Q: What does an NMR calculation (GIPAW in r²SCAN-L) give for MgBe2P2 (P-3m1) (element: P)?
A: The largest span of ³¹P's shielding is 44 ppm.